DFT results

According to r²SCAN, CaCu5-type SrPt5 (cell and coordinates from the r²SCAN meta-GGA) has a ⟨v_F⟩ of 5.99 ×10⁵ m/s.

According to r²SCAN with spin–orbit coupling, parkerite-type Rh3Bi2S2 (DFT structure at the r2SCAN level, a axis longest and c shortest) has a ⟨v_F⟩ of 3.09 ×10⁵ m/s.

According to r²SCAN, antiperovskite Sc3InC in Pm-3m, cubic (cell and coordinates from the r²SCAN meta-GGA) (remark: its Fermi surface is small, so slight doping could change this greatly) has a ⟨v_F⟩ of 2.54 ×10⁵ m/s.

According to r²SCAN with spin–orbit coupling, Zr2Ni2Sn in P4_2/mnm, tetragonal (cell and coordinates from the r²SCAN meta-GGA) has a ⟨v_F⟩ of 2.91 ×10⁵ m/s.

At the HSE level, rutile iridium(IV) oxide (cell and coordinates from the r²SCAN meta-GGA) shows a ⟨v_F⟩ of 4.56 ×10⁵ m/s.

According to HSE, Zr3O in R32 (r2SCAN structure) has a ⟨v_F⟩ of 3.09 ×10⁵ m/s.

At the HSE level, kotulskite (palladium monotelluride) in P6_3/mmc, hexagonal (cell and coordinates from the r²SCAN meta-GGA) shows a ⟨v_F⟩ of 8.29 ×10⁵ m/s.

At the r²SCAN with spin–orbit coupling level, Zr5GaSn3 in P63/mcm (r2SCAN structure) shows a ⟨v_F⟩ of 3.34 ×10⁵ m/s.

At the LAK level, RhGe4 in P3121 (r2SCAN structure) shows a ⟨v_F⟩ of 3.61 ×10⁵ m/s.

According to r²SCAN with spin–orbit coupling, La2Rh2In in P4/mbm, tetragonal (cell and coordinates from the r²SCAN meta-GGA) has a ⟨v_F⟩ of 3.67 ×10⁵ m/s.

At the HSE level, Pt3Ga7 in Im-3m, cubic (cell and coordinates from the r²SCAN meta-GGA) shows a ⟨v_F⟩ of 10.1 ×10⁵ m/s.

According to HSE, LuAlSi in Cmcm, orthorhombic (r2SCAN-relaxed structure, a < c < b) has a ⟨v_F⟩ of 8.71 ×10⁵ m/s.

At the LAK level, HfSn2 in P6_222, hexagonal (cell and coordinates from the r²SCAN meta-GGA) shows a ⟨v_F⟩ of 7.61 ×10⁵ m/s.

According to HSE, LiCa2Si3 in Pnnm (r2SCAN structure, axes c < a < b) has a ⟨v_F⟩ of 6.61 ×10⁵ m/s.

At the LAK level, fluorite-type lanthanum dihydride in Fm-3m, cubic (cell and coordinates from the r²SCAN meta-GGA) shows a ⟨v_F⟩ of 5.76 ×10⁵ m/s.

According to r²SCAN with spin–orbit coupling, LuCu4Al8 in I4/mmm (r2SCAN structure) has a ⟨v_F⟩ of 6.98 ×10⁵ m/s.

At the GGA-PBEsol level, Y2RhSi3 in P63/mmc (r2SCAN structure) shows a ⟨v_F⟩ of 4.80 ×10⁵ m/s.

At the r²SCAN level, hafnium lead carbide in P6_3/mmc, hexagonal (cell and coordinates from the r²SCAN meta-GGA) shows a ⟨v_F⟩ of 7.69 ×10⁵ m/s.

At the GGA-PBEsol level, CaPd2As2 in I4/mmm (r2SCAN structure) shows a ⟨v_F⟩ of 6.93 ×10⁵ m/s.

According to LAK, MoPt2-type VNi2 (r²SCAN geometry, a < b < c setting) has a ⟨v_F⟩ of 4.14 ×10⁵ m/s.

According to r²SCAN, B19 AuCd (crystal structure from r2SCAN, cell edges b, a, c in order of increasing length) has a ⟨v_F⟩ of 15.1 ×10⁵ m/s.

At the HSE level, Ca3Cu2Al7 in R-3m (r2SCAN structure) shows a ⟨v_F⟩ of 8.19 ×10⁵ m/s.

At the LAK level, TaPt3 in P2_1/m, monoclinic (r²SCAN geometry, a < b < c setting) shows a ⟨v_F⟩ of 4.23 ×10⁵ m/s.

According to HSE, Hf5GaSn3 in P6_3/mcm, hexagonal (cell and coordinates from the r²SCAN meta-GGA) has a ⟨v_F⟩ of 4.79 ×10⁵ m/s.

According to r²SCAN, TiCu2P in I4_1/amd, tetragonal (cell and coordinates from the r²SCAN meta-GGA) has a ⟨v_F⟩ of 3.47 ×10⁵ m/s.

At the r²SCAN level, Ba3Ge2N2 in P2_1/m, monoclinic (crystal structure from r2SCAN, cell edges b, a, c in order of increasing length) (remark: without dispersion, so weakly bound layers or chains may lie too far apart) shows a ⟨v_F⟩ of 4.43 ×10⁵ m/s.

At the r²SCAN with spin–orbit coupling level, BaPd2P4 in I4/mmm, tetragonal (cell and coordinates from the r²SCAN meta-GGA) shows a ⟨v_F⟩ of 5.29 ×10⁵ m/s.

According to r²SCAN, LaPdSb2 in P4/nmm, tetragonal (cell and coordinates from the r²SCAN meta-GGA) (remark: without dispersion, so weakly bound layers or chains may lie too far apart) has a ⟨v_F⟩ of 5.19 ×10⁵ m/s.

At the LAK level, Ti3Rh2In3 in P-62m, hexagonal (cell and coordinates from the r²SCAN meta-GGA) shows a ⟨v_F⟩ of 3.36 ×10⁵ m/s.

At the GGA-PBEsol level, 1T-tantalum carbosulfide (cell and coordinates from the r²SCAN meta-GGA) (remark: without dispersion, so weakly bound layers or chains may lie too far apart) shows a ⟨v_F⟩ of 6.40 ×10⁵ m/s.

According to r²SCAN, ZrCuSiP in P4/nmm, tetragonal (cell and coordinates from the r²SCAN meta-GGA) has a ⟨v_F⟩ of 6.97 ×10⁵ m/s.

According to HSE, LaMg2Pd in Cmcm, orthorhombic (r2SCAN-relaxed structure, a < c < b) has a ⟨v_F⟩ of 5.09 ×10⁵ m/s.